Calculated properties

MgCdTe2 [P3m1, trigonal] was studied in r2SCAN+rVV10, where its root mean square atomic displacement (Mg, ∥ c, 298 K) equals 0.151 angstrom, its root mean square atomic displacement (Mg, ⊥ c, 298 K) equals 0.147 angstrom, its root mean square atomic displacement (Cd, ∥ c, 298 K) equals 0.160 angstrom, its root mean square atomic displacement (Cd, ⊥ c, 298 K) equals 0.157 angstrom, its root mean square atomic displacement (Te, ∥ c, 298 K) equals 0.137 angstrom and its root mean square atomic displacement (Te, ⊥ c, 298 K) equals 0.138 angstrom. Within r2SCAN+rVV10, Pb2UCl8 [C2/m] is found to have a mn* at 8° to the bc-plane normal of 8.8 m₀, an electron effective mass along b of 15 m₀ and a me* (8° from [001]) of 32 m₀. MgTiPt2 [P4/mmm, tetragonal] was studied in r2SCAN meta-GGA, where its principal component of the electric field gradient at the platinum site equals 6.92 ×10²¹ V/m² and its electric field gradient asymmetry η at the platinum nucleus equals 0.00. Within r2SCAN meta-GGA, Mn3As [I4/mmm, tetragonal] is found to have a distance to the convex hull of 122 meV per atom, a cohesive energy per atom of 3.29 eV per atom, a DOS(EF) of 0.53 per eV per atom, a band value of the electronic specific heat coefficient of 5.00 mJ/(mol K²) and a ρ_calc of 7.09 g/cm3. Within r2SCAN + spin-orbit coupling, MnRh2Zn [P4/mmm, tetragonal] is found to have a magnetocrystalline anisotropy constant of 0.59 MJ/m³ and a magneto-crystalline anisotropy energy E_MCA of 0.20 meV per magnetic atom. BiCuO2 [P2_1/m, monoclinic] was studied in r2SCAN+rVV10, where its rms vibrational amplitude of bismuth along a single axis at T = 0 K equals 0.032 angstrom, its rms vibrational amplitude of copper along a single axis at T = 0 K equals 0.047 angstrom and its rms vibrational amplitude of oxygen along a single axis at T = 0 K equals 0.059 angstrom. Within HSE06 hybrid DFT, a B_{i} center in cubic BAs [F-43m, cubic] (remark: further charges may be stable) is found to have a transition level ε(0/+) measured from the VBM of 1.08 eV, a transition level ε(0/+) measured down from the CBM of 0.75 eV, a transition level ε(-/0) measured from the VBM of 1.20 eV and a transition level ε(-/0) measured down from the CBM of 0.63 eV. C11H9AuCl3N [P-1, triclinic] was studied in r2SCAN+rVV10, where its principal component of the electric field gradient at the gold site equals 8.41 ×10²¹ V/m² and its electric field gradient asymmetry η at the gold nucleus equals 0.55.